DFT results

HSE06 hybrid DFT gives a neutral Al vacancy (site 3 of 4) in In2Al2N3As (space group Pm) (32-atom cell) (remark: doubtful) a near-Fermi-level density of states (DOS, window half-width ≈ 0.4 eV) of 0.122 states/eV per atom.

r2SCAN meta-GGA predicts that a neutral Nᵢ center in TiIr₂In (space group P4/mmm, #123) (simulation box of 32 atoms) has a near-Fermi-level density of states (DOS, window half-width ≈ 0.4 eV) of 0.398 states/eV per atom.

revTPSS predicts that a neutral Si_C center (next to 1 C) in GeSi₈C₃ (space group Pmm2, #25) (simulation box of 24 atoms) has a near-Fermi-level density of states (DOS, window half-width ≈ 0.4 eV) of 0.103 states/eV per atom.

DFT-LDA gives FeAl₂ (space group Fd3̄m, #227) a near-Fermi-level density of states (DOS, window half-width ≈ 0.4 eV) of 0.647 states/eV per atom.